Calculated properties

1. bare TiN(100) versus amorphous SiO2 with 4.1 OH per nm², initial uptake of MoCl5 after the inhibitor hexafluoroacetylacetone (enol) (100 Pa; a full layer wherever it stays), precursor at 10 Pa: transition-state theory on r2SCAN+rVV10 (no better than guessing on published processes) (remark: this method missed its lab check on sticking probabilities; first steps on ideal surfaces, not a film's selectivity; one patch of a glass that a learned potential made; the limits are for a further step that takes 1 s or no time; the slab has a lower form; this approach missed its lab check on selectivity; uptake on SiO2 may be too low; uptake on TiN(100) may be too low) lower limit of log10 of the uptake rate on TiN(100) over that on SiO2 (250 °C) -28.7, lower limit of log10 of the uptake rate on TiN(100) over that on SiO2 (400 °C) -22.7, lower limit of log10 of the uptake rate on TiN(100) over that on SiO2 (550 °C) -18.9, upper limit of log10 of the uptake rate on TiN(100) over that on SiO2 (250 °C) -6.2, upper limit of log10 of the uptake rate on TiN(100) over that on SiO2 (400 °C) -5.2, upper limit of log10 of the uptake rate on TiN(100) over that on SiO2 (550 °C) -4.6